DFT results

PBEsol run on AlBGa2P4 (space group Pm, #6) finished: average nearest-neighbor distance around B (CN = 4) = 2.069 angstrom, average nearest-neighbor distance around Al (CN = 4) = 2.312 angstrom